| formula | space group | system | theory | electron work function [eV] |
|---|---|---|---|---|
| Hf3ZrC2N2 | R3m, No. 160 | (11-20) surface plane, 8.1 Å thick layer | r2SCAN+SOC | 3.08 |